Simulation summary

InAl3N4 (Cm), (010) surface, 6.4 Å film | PBEsol | specific surface energy: 1.9 J m⁻²
WO2 (R3m), sheet, 1 layer | HSE06@PBE | calculated smallest direct gap: 2.651 eV
TiTaAl6 (C2/m) | PBE (remark: doubtful: it includes the strain energy of another functional's geometry) | ΔE_f: -0.4 eV atom⁻¹
ordered Zr₀.₅Ti₀.₅Si (Pmn2₁), (100) surface, 5.6 Å thick film | PBEsol | mean nearest-neighbour (NN) spacing: 2.488 Å | film thickness t from the outermost nuclear positions: 3.892 Å | min. internuclear distance: 2.388 Å
LiAg₂, (001)-oriented film, ~14 Å thick ({0001} of the parent hexagonal lattice) | PBE | calculated band gap: 0.0 eV
NbW₃S₄Se₄ (P3m1), point defect Va_W⁰ (site 2 of 3), simulation box of 36 atoms | PBE+D3(BJ) | average nearest-neighbor outward relaxation at the defect site: 0.002 Å | greatest distance moved by any host atom: 0.106 Å
ordered Si₀.₅Ge₀.₅ (P3m1), point defect P_Si (site 4 of 6), 1/18 substitution | HSE06 | calculated largest gap near E_F: 0.523 eV | total magnetization of the cell: 1 μB | largest local magnetic moment (spin contribution): 0.044 μB [measured: Si0.5Ge0.5 (alloy, amorphous): optical gap 1.43 eV (film, hydrogenated a-Si,Ge:H, about 50 at.% Ge, magnetron sputtered, Tauc plot)]
V5B2Si (Fmmm), O substituting for B, 1 in 8 | TPSS (remark: doubtful: it includes the strain energy of another functional's geometry) | ΔE_sub: -0.7 eV
arsenic triselenide (As₂Se₃) (C2/m), two-dimensional (2D) nanosheet, 2-layer stack | HSE03 (remark: doubtful: the step to a band edge, which was taken from another method's bands, may not hold here) | calculated band gap: 1.1 eV [measured: bulk As2Se3 (amorphous): optical gap 1.7 eV (optical absorption edge)]
C15 HfFe₂, point defect Zr_Hf, dopant: Zr, 25% | LDA | DOS near E_F (about ±0.4 eV): 0.965 states/eV per atom | DOS spin polarization near E_F: -10.70 % | total magnetization of the cell: 12.21 μB | largest local magnetic moment (spin contribution): 1.724 μB
tetragonal LaOF (P4/nmm), neutral O vacancy, 24-atom cell, from the pure elements | PBEsol | E_f: 7.0 eV
cubic palladium diselenide, point defect Va_Pd⁰, Pd-rich limit, 24-atom supercell | optB86b-vdW (remark: doubtful: it includes the strain energy of another functional's geometry) | E_f: 0.8 eV
Co₂ZrSi₂ (I4/mmm), (100) surface, 7.4 Å thick film | rev-vdW-DF2 | DOS near E_F (about ±0.2 eV): 1.020 states/eV per atom
Pb₃Sn₂S₂Se₃ (R-3m), (11-20) surface, 8.6 Å thick film | PBEsol | ionization potential (IP): 4.7 eV
delafossite silver aluminate (R-3m), (11-20) surface, 4.4 Å thick film | PBE | mean nearest-neighbour (NN) spacing: 1.889 Å | film thickness t from the outermost nuclear positions: 3.109 Å | min. internuclear distance: 1.775 Å
LaScBiAlO₆ (R3) | PBE | total (electronic + ionic) dielectric constant: 30
CaCdAsBr (P-6m2), (11-20) surface, 7.2 Å thick film | PBEsol | mean nearest-neighbour (NN) spacing: 2.693 Å | film thickness t from the outermost nuclear positions: 5.263 Å | min. internuclear distance: 2.552 Å
cobalt tetraboride (CoB₄) (Pnnm), (010) surface, 10.6 Å thick film | PBEsol | mean nearest-neighbour (NN) spacing: 1.757 Å | film thickness t from the outermost nuclear positions: 9.913 Å | min. internuclear distance: 1.662 Å
CaNi2As2 (I4/mmm), (100) surface, 4.1 Å film | LDA | work function: 4.1 eV
ordered In₀.₂Al₀.₈ (I4/mmm), (110) surface, 8.5 Å thick film | PBE | work function: 4.1 eV
lithium bismuthide (Li₃Bi) (P6₃/mmc), point defect Va_Bi⁰, simulation box of 24 atoms | PBE+D3 (remark: doubtful: the moment doesn't fit the electron count, so bands are partly filled on this k-mesh) | total magnetization of the cell: 0.779 μB | largest local magnetic moment (spin contribution): 0.011 μB
beta-Ge3N4 (P63/m), (0001) surface, 4.6 Å film | HSE06@PBE | calculated smallest direct gap: 1.518 eV
GaAlWO6 (P-421m), (100) surface, 6.9 Å film | PBE0@PBE | calculated band gap: 4.6 eV
Ga2PAs (Pmn21) | revPBE+D3(BJ) | calculated band gap: 1.0 eV [measured: GaP0.5As0.5 (alloy, F-43m): band gap 2.05 eV]